| Formula | Space group | Case | Theory | Remark | Result |
|---|---|---|---|---|---|
| HfO2 | Pca21, orthorhombic | Y_Hf-Sr_Hf complex, in its lowest form at each charge | HSE06 hybrid DFT | not checked against measurements | change in defect formation energy at -1.5% volumetric strain under hydrostatic deformation, charge state -1, Fermi level at the VBM 429 meV; change in defect formation energy at +1.5% volumetric strain under hydrostatic deformation, charge state -1, Fermi level at the VBM -416 meV; E_form(ε_biax = -2%) − E_form(ε_biax = 0), (001) plane, q = -1, E_F = E_V 614 meV; E_form(ε_biax = +2%) − E_form(ε_biax = 0), (001) plane, q = -1, E_F = E_V -619 meV; ΔE_f (q = -1, E_F = E_VBM) at -1% strain under uniaxial stress along [100] 108 meV; ΔE_f (q = -1, E_F = E_VBM) at +1% strain under uniaxial stress along [100] -107 meV |
| monoclinic ZrO2 | P21/c, monoclinic | V_O-Ga_Zr complex, charge -2, spin 1/2, on the O site with 3 Zr at a mean 2.09 Å, about C1 symmetry, nucleus: Zr with 6 O at 2.11 to 2.26 Å, with the most spin | DD-PBE0 on HSE06 geometries | - | net spin within the atom's Voronoi cell 0.422 electrons |